Y3Ru2Au(110) (space group P4/mmm, no. 123), t_film = 7.2 Å; r²SCAN+D3(BJ)+SOC; density of states N(E) averaged over approximately E_F ± 0.2 eV 0.983 states/eV per atom
ZrAgZn2 (space group Fm-3m); PET-OMat-S (machine-learned potential) (remark: without LO-TO splitting); ω_max(Γ) 201 cm⁻¹
Nb4V2C3 (space group P31m, no. 157); r²SCAN+rVV10; density of states N(E) averaged over approximately E_F ± 0.2 eV 0.405 states/eV per atom
NbPt3Al2 (space group P4/mmm); PBEsol; single-crystal elastic constant C33 296.8 GPa; single-crystal elastic constant C44 99.42 GPa; VRH Poisson's ratio 0.339; longitudinal sound velocity v_l (polycrystalline) 4.892 km s⁻¹; aggregate shear-wave velocity V_S 2.415 km s⁻¹; Debye temperature from elastic wave velocities 329.1 K